Simulation summary

Sc4As3Te (Cmmm, #65)
functional: vdW-DF-C09
DOS within ~0.2 eV of EF: 0.287 states/eV per atom

bcc Mo, uniaxial strain ∥ [110]: +0.5%
functional: HLE17
DOS within ~0.2 eV of EF: 0.741 states/eV per atom
average Fermi velocity: 7.613 10⁵ m/s

NbW (Cmmm)
functional: rMS-RPBEl
DOS within ~0.2 eV of EF: 0.647 states/eV per atom
average Fermi velocity: 7.371 10⁵ m/s

GaHf2Sb3 (P-4m2, #115), at p = 4.5 GPa
functional: DFT-PBEsol
DOS within ~0.2 eV of EF: 0.347 states/eV per atom

Pd4S (P-42_1c, #114), uniaxial strain ∥ [100]: +1.2%
functional: DFT-r2SCAN
DOS within ~0.2 eV of EF: 0.504 states/eV per atom
E(ε) − E(0): 0.889 meV/atom
uniaxial tensile stress (negative in compression): 1.590 GPa

Cu2RhMg (P4/mmm, #123)
functional: PBEsol+SOC
DOS within ~0.2 eV of EF: 0.545 states/eV per atom
average Fermi velocity: 4.451 10⁵ m/s

IrRuZrSi2 (I-4m2, #119)
functional: WC
DOS within ~0.2 eV of EF: 0.427 states/eV per atom

Cu4AuHf (F-43m, #216)
functional: DFT-r2SCAN
DOS within ~0.2 eV of EF: 0.492 states/eV per atom

PtZrS4 (Cm, #8)
functional: DFT (LDA)
DOS within ~0.2 eV of EF: 0.364 states/eV per atom

Mg2Sc2Au4B (I4/mmm), on the lattice of Mg2Sc2Ir4B
functional: DFT-PBEsol
DOS within ~0.2 eV of EF: 0.538 states/eV per atom

NaLiBe2Sb2 (P-3m1), on the lattice of NaLiBe2As2
functional: r²SCAN+rVV10
DOS within ~0.2 eV of EF: 0.116 states/eV per atom

Al2Y (P6/mmm, #191)
functional: TM
DOS within ~0.2 eV of EF: 0.402 states/eV per atom
average Fermi velocity: 5.887 10⁵ m/s

Zn2IrSr (R3m, #160), (0001) in-plane biaxial strain of -4.5%, no out-of-plane cell relaxation
functional: DFT-r2SCAN
DOS within ~0.2 eV of EF: 0.382 states/eV per atom
average Fermi velocity: 4.351 10⁵ m/s
E(ε) − E(0): 69.63 meV/atom
⟨σ∥⟩ (tension positive): -11.89 GPa

Co2HfSi2 (I4/mmm), -1.5% biaxial strain in the (100) plane
functional: DFT-PBEsol
DOS within ~0.2 eV of EF: 0.521 states/eV per atom
Drude ħω_p (rms average over x, y and z): 4.513 eV
(ρλ)_avg over directions: 11.93 10⁻¹⁶ Ω m²
E(ε) − E(0): 6.965 meV/atom
⟨σ∥⟩ (tension positive): -5.787 GPa

NiSi2 (P4/mmm, #123)
functional: WC
DOS within ~0.2 eV of EF: 0.372 states/eV per atom
average Fermi velocity: 6.429 10⁵ m/s

YAg2Ga2 (I4/mmm)
functional: DFT-HSE06
DOS within ~0.2 eV of EF: 0.407 states/eV per atom
GH: 27.57 GPa
modulus of elasticity (Hill average): 74.63 GPa
elastic tensor component C11: 104.8 GPa
elastic tensor component C12: 73.54 GPa
elastic tensor component C13: 73.29 GPa